Simulation summary

Compound, Case, Functional, Remark, Result
"missing O atom with H added, near the boundary of amorphous SiO2 on amorphous InGaZnO4 (model 2)", 5.7 Å into the amorphous SiO2 from interface 1, HSE06, one site in one model; the passivant doesn't stay bonded at the defect; its depth differs with its charge; not checked against measurements, binding energy (positive if bound) relative to interstitial H 5.0 Å into the amorphous SiO2 (Fermi level at the VBM of amorphous InGaZnO4) 0.64 eV
parallel-stacked bilayer WSe2 along the AbA BcB → AbA CaC sliding path, "under a vertical pressure of 0.5 GPa, sites lettered from the bottom, anions in capitals", LDA, not checked against measurements, energy of a shear domain wall (Frenkel-Kontorova model) 1.163 eV/nm; energy of a tensile domain wall (Frenkel-Kontorova model) 1.811 eV/nm; width of a tensile domain wall (Frenkel-Kontorova model) 5.47 nm